| Compound | Symmetry | Theory | Result |
|---|---|---|---|
| La6IrO12 | R-3 | PBEsol | second-order elastic constant C44 53.08 GPa; maximum site-projected spin moment 1.296 μB; Poisson's ratio (Voigt–Reuss–Hill average) 0.325; longitudinal sound velocity v_l (polycrystalline) 5.437 km/s; polycrystalline transverse sound velocity 2.770 km/s; elastic-constant Debye temperature T_D 369.6 K |
| intermetallic TaGaAl2 | I4/mmm | PET-OMat-S (machine-learned potential) | second-order elastic constant C44 79.23 GPa; Poisson's ratio (Voigt–Reuss–Hill average) 0.256; longitudinal sound velocity v_l (polycrystalline) 5.374 km/s; polycrystalline transverse sound velocity 3.077 km/s; elastic-constant Debye temperature T_D 403.6 K |
| HfS3Se3Sn2 | P3m1 | PET-OMAD-S+D3(BJ) (machine-learned potential) | second-order elastic constant C44 16.31 GPa; Poisson's ratio (Voigt–Reuss–Hill average) 0.247 |
| intermetallic MgY2Cu | P4/mmm | MACE-MPA-0 (machine-learned potential) | second-order elastic constant C44 36.43 GPa; Poisson's ratio (Voigt–Reuss–Hill average) 0.292; longitudinal sound velocity v_l (polycrystalline) 4.269 km/s; polycrystalline transverse sound velocity 2.313 km/s; elastic-constant Debye temperature T_D 264.9 K |
| Ti4IrAu | P4/mmm | MACE-MPA-0 (machine-learned potential) | second-order elastic constant C44 97.10 GPa; Poisson's ratio (Voigt–Reuss–Hill average) 0.323; longitudinal sound velocity v_l (polycrystalline) 5.122 km/s; polycrystalline transverse sound velocity 2.619 km/s; elastic-constant Debye temperature T_D 345.1 K |
| CaSnSe2 (calcium tin selenide) | P4/mmm | PET-MAD-S 1.6 (machine-learned potential) | second-order elastic constant C44 20.12 GPa; Poisson's ratio (Voigt–Reuss–Hill average) 0.264; longitudinal sound velocity v_l (polycrystalline) 4.321 km/s; polycrystalline transverse sound velocity 2.448 km/s; elastic-constant Debye temperature T_D 270.7 K |
| MgHg2Zn3Te6 | P3m1 | PET-OMAD-S+D3(BJ) (machine-learned potential) | second-order elastic constant C44 11.01 GPa; Poisson's ratio (Voigt–Reuss–Hill average) 0.367; longitudinal sound velocity v_l (polycrystalline) 3.201 km/s; polycrystalline transverse sound velocity 1.469 km/s; elastic-constant Debye temperature T_D 158.9 K |
| Li3NbTe4 (lithium niobium telluride) | P-43m | PBEsol | second-order elastic constant C44 1.05 GPa; Poisson's ratio (Voigt–Reuss–Hill average) 0.329 |